{"formula": "gallium(III) arsenide", "sg": "F-43m, No. 216", "case": "periodically ordered alloy containing 1 Sb_As per 4 As lattice sites, neutral Ga4As3Sb supercell, space group P-43m, uniaxial tension along [111], all other stress components relaxed", "xc": "r²SCAN", "Ga-As bond length (most elongated bond of this type) under a tensile strain of 12.5% [angstrom]": 2.769, "Ga-As bond length (most elongated bond of this type) under a tensile strain of 15% [angstrom]": 2.876, "Ga-As bond length (most elongated bond of this type) under a tensile strain of 16.2% [angstrom]": 2.938, "Ga-As bond length (most elongated bond of this type) under a tensile strain of 17.5% [angstrom]": 3.005}
{"formula": "amorphous 3:1:1 indium-gallium-zinc oxide", "case": "O atom (bonded to 1 In, 2 Ga and 1 Zn; 3.40 Å from the defect) at an O vacancy holding one H (charge +1; as H on metal; the missing O was bonded to 2 In and 1 Zn; nearest metals In at 1.8 Å, Zn at 1.9 Å, In at 2.1 Å, In at 3.3 Å and Zn at 3.4 Å)", "xc": "r²SCAN", "remark": "not checked against measurements; a learned potential made the glass; includes a lasting rearrangement of the glass; without the cell's charged background, about 0.2 eV higher per unit of positive charge; with the core hole its sign may differ", "initial-state O 1s core-level binding energy shift relative to the O average in the defect-free film [eV]": 0.16, "O 1s binding energy shift in the initial-state approximation, relative to the same atom without the defect [eV]": 0.02}
{"formula": "beta-gallia", "sg": "C2/m, No. 12", "case": "O vacancy, charge +1, spin 1/2, on the O site with 3 Ga at a mean 1.91 Å, about Cs symmetry, nucleus: O with 4 Ga at 1.87 to 2.07 Å, 1.87 Å from the atom with the most spin", "xc": "r2SCAN on HSE06 geometries", "remark": "this charge is never the stable one", "¹⁷O quadrupole coupling constant [MHz]": -2.58, "spin density integrated over the atom's Voronoi cell [electrons]": 0.036}
{"formula": "a single Co adatom on bare α-quartz SiO2(0001), closed by siloxane bridges", "xc": "transition-state theory on HSE06//r2SCAN+rVV10 with r2SCAN+rVV10's prefactor", "remark": "the same calculation in r2SCAN+rVV10 missed its lab check on barriers; only a scale, as the barrier is under 3 kT", "single-path hopping rate in the most favorable direction at 100 °C [s⁻¹]": 1.8e+11, "single-path hopping rate in the most favorable direction at 250 °C [s⁻¹]": 4.1e+11, "single-path hopping rate in the most favorable direction at 400 °C [s⁻¹]": 6.5e+11}
{"formula": "cobalt aluminide", "sg": "Pm-3m, No. 221", "case": "free-standing (110) slab, 0.8 nm thick,, thickness: 4 atomic layers, top-side adsorbate: ordered Cl at 8.9 atoms/nm², temperature: 300 K, transport direction: [001]", "xc": "r2SCAN on rescaled PBEsol geometries", "remark": "not checked against measurements; the adsorbed atoms are so close that they probably repel and overlap", "ballistic conductance per unit width for a Fermi level shift of -0.2 eV [G₀/nm]": 9.51, "ballistic conductance per unit width for a Fermi level shift of -0.1 eV [G₀/nm]": 9.41, "ballistic conductance per unit width for a Fermi level shift of +0.1 eV [G₀/nm]": 7.16, "ballistic conductance per unit width for a Fermi level shift of +0.2 eV [G₀/nm]": 6.45}
{"formula": "Tc + Pb system (two neutral atoms in free space)", "case": "interaction energy as a fraction of the bare internuclear repulsion, lowest state identified", "xc": "scalar-relativistic r2SCAN", "remark": "not checked against measurements", "screening function at an interatomic distance of 0.4 Å": 0.0629, "screening function at an interatomic distance of 0.45 Å": 0.0494, "screening function at an interatomic distance of 0.5 Å": 0.0394, "screening function at an interatomic distance of 0.6 Å": 0.0262, "screening function at an interatomic distance of 0.7 Å": 0.0178, "screening function at an interatomic distance of 0.8 Å": 0.0120}
{"formula": "reaction Si2H6* + Cl* → SiH3SiH2* + HCl* on the Ni/Si-terminated NiSi(111) surface", "xc": "harmonic transition-state theory on rev-vdW-DF2", "remark": "this method missed its lab check on barriers", "log10 of the forward rate constant in s⁻¹ at 200 °C, per site at unit coverages": 1.0, "log10 of the forward rate constant in s⁻¹ at 300 °C, per site at unit coverages": 3.2, "log10 of the forward rate constant in s⁻¹ at 400 °C, per site at unit coverages": 4.8, "log10 kb (s⁻¹ per site, unit coverages) at 300 °C": 6.7}
{"formula": "a free-standing (110) film of 2 cation layers cut from tetragonal (P42/nmc) Hf0.5Zr0.5O2", "case": "indexed on a 3.6 × 3.6 × 5.2 Å cell, Hf and Zr in alternate planes, in-plane lattice relaxed, with areas as cut, bare, held to its symmetry", "xc": "HSE06 on r2SCAN+rVV10 geometries", "remark": "not checked against measurements", "polymorph energy of the bulk from which the slab was cut, measured from the monoclinic (P21/c) bulk [meV per cation]": 124.8}
{"formula": "CoI + CO⁺ product channel in the gas-phase dissociation of CoI(CO)⁺", "xc": "ωB97M-V//ωB97X-D3(BJ)", "remark": "not checked against measurements; a ground state's spin is unsure", "E_diss at 0 K [eV]": 7.30}
{"formula": "zincblende AlN with 25% Sb cation substitution", "case": "fully relaxed, single Al36Sb12N48 SQS", "xc": "r²SCAN", "remark": "not checked against measurements", "energy relative to the wurtzite-type (B4) structure [meV per formula unit]": 40.1}
{"formula": "MoS2 monolayer after replacement of 8.6 S/nm² with 2 O per S", "case": "removal of one surface atom as MoO3(g), lateral cell area of 1.40 nm²", "xc": "rev-vdW-DF2//r2SCAN+rVV10", "remark": "not checked against measurements; a rebuilt layer, which a real surface needn't reach; an upper bound", "removal energy of the most easily removed site found, with surface species providing any ligands [eV]": 4.54}
{"formula": "unmodified WO3(001) in the monoclinic phase", "case": "ordered monolayer of the thiol C11H24S (R-SH → RS* + H*, R = undecyl, H* on a surface anion), 1-molecule cell, 1.84 molecules/nm²", "xc": "rev-vdW-DF2", "remark": "this kind of calculation missed its lab check; such tilts were far too large; protons moved, so the layer isn't quite the equation's product", "chain tilt angle from the surface normal [deg]": 70}